| Formula | Symmetry | System | Method | CBM depth below vacuum [eV] |
|---|---|---|---|---|
| TlCuBiCl6 | C2 | (100) surface, 3.5 Å film | GAM | 6.05 |
| (0 1 0) ZrBa2Li2S5 surface | C2/m, monoclinic | 4.0 Å film | optB88-vdW | 3.05 |
| (1 0 0) Al2BP3 surface | Imm2, orthorhombic | 7.2 Å film | r2SCAN | 4.59 |
| (1 1 0) TaCuSrS4 surface | P2_1/m, monoclinic | 9.2 Å film | PBEsol | 4.71 |